Crystal & System & Method & Remark & Result \\
\hline
hydrogenated amorphous silicon carbonitride (SiCN:H) with 39% H (modelled as Si36N22C28H54) & reaction Si-C + CH3OH → Si-OCH3 + H-C of one molecule with one Si-C bond, at one 1.89 Å bond picked as typical, with the attacked Si bonded to 3 N and 1 C, and the leaving C to 2 H and 2 Si at angles of 107°, 110° and 115° to the bond & PBE0-D3(BJ) on r2SCAN+rVV10 geometries & the glass is a bond-switching model & calculated Γ-point band gap of the cell before the molecule is introduced 5.46 eV; calculated band gap Eg of the simulation cell (Γ point, pre-reactive complex) 5.52 eV; calculated Eg(Γ) at the transition state 5.43 eV; calculated Γ-point electronic gap of the cell in the reaction's final state 5.43 eV \\
Si₂₈B₂₄N₅₄C₈H₁₀ model of amorphous SiBCN with 8 at.% hydrogen & reaction Si-N + H2 → Si-H + H-N of one molecule with one Si-N bond, at one 1.9 Å bond picked for a low product, with the attacked Si bonded to 3 N and 1 C, and the leaving N to 1 B and 2 Si at angles of 103° and 154° to the bond & PBE0-D3(BJ) on r2SCAN+rVV10 geometries & the glass is a bond-switching model; this glass's gap and easiest reactions may be those of defects & calculated Γ-point band gap of the cell before the molecule is introduced 4.09 eV; calculated band gap Eg of the simulation cell (Γ point, pre-reactive complex) 4.30 eV; calculated Eg(Γ) at the transition state 3.87 eV; calculated Γ-point electronic gap of the cell in the reaction's final state 4.28 eV \\
amorphous Hf2Si2O5N2 & reaction Si-N + NH3 → Si-NH2 + H-N of one molecule with one Si-N bond, at one 1.7 Å bond picked as typical, with the attacked Si bonded to 2 O and 2 N, and the leaving N to 3 Si at angles of 122° and 123° to the bond & PBE0-D3(BJ) on r2SCAN+rVV10 geometries & a learned potential made the glass; the attacked bond doesn't fully break & calculated Γ-point electronic gap of the cell in the reaction's final state 4.89 eV \\
InGaZnO₄ with an amorphous structure & reaction In-O + H2O → In-OH + H-O of one molecule with one In-O bond, at one 2.1 Å bond picked for a low product, with the attacked In bonded to 5 O, and the leaving O to 2 In and 2 Zn at angles of 101°, 119° and 128° to the bond & PBE0-D3(BJ) on r2SCAN+rVV10 geometries & a learned potential made the glass; the molecule falls apart with no barrier; the attacked bond doesn't fully break & calculated Γ-point electronic gap of the cell in the reaction's final state 3.36 eV \\
amorphous Si4O5N2 & reaction Si-N + NH3 → Si-NH2 + H-N of one molecule with one Si-N bond, at one 1.84 Å bond picked for a low transition state and for a low product, with the attacked Si bonded to 3 O and 1 N, and the leaving N to 3 Si at angles of 110° and 142° to the bond & PBE0-D3(BJ) on r2SCAN+rVV10 geometries & a learned potential made the glass & calculated Γ-point band gap of the cell before the molecule is introduced 6.07 eV \\
LaAlO₃ with an amorphous structure & reaction La-O + HF → La-F + H-O of one molecule with one La-O bond, at a representative 2.59 Å La–O bond, with the attacked La coordinated by 7 O, and the leaving O by 1 Al and 3 La at 92°, 99° and 102° to that bond & PBE0-D3(BJ) on r2SCAN+rVV10 geometries & a learned potential made the glass; the molecule falls apart with no barrier & calculated Γ-point electronic gap of the cell in the reaction's final state 6.07 eV \\
organosilicate glass (SiCOH) with CH3/Si = 1/3 (Si₃₀C₁₀O₅₅H₃₀ model) & reaction Si-CH3 + NH3 → Si-NH2 + CH4 of one molecule with one Si-CH3 bond, single typical site: bond length 1.83 Å, Si under attack with 3 O and 1 C neighbors, departing C with 3 H and 1 Si neighbors and angles to the bond of 108°, 112° and 113° & r2SCAN+rVV10 & the glass is a bond-switching model & calculated Γ-point band gap of the cell before the molecule is introduced 6.16 eV; calculated band gap Eg of the simulation cell (Γ point, pre-reactive complex) 5.03 eV; calculated Eg(Γ) at the transition state 4.72 eV; calculated Γ-point electronic gap of the cell in the reaction's final state 5.23 eV \\
Si₂N₂O with an amorphous structure & reaction Si-O + HBr → Si-Br + H-O of one molecule with one Si-O bond, for one representative 1.64 Å Si–O bond, attacked Si coordinated by 1 O and 3 N, leaving O by 2 Si, Si–O–Si angle 126° & r2SCAN+rVV10 & a learned potential made the glass; the highest of 2 saddles & calculated Eg(Γ) at the transition state 3.79 eV \\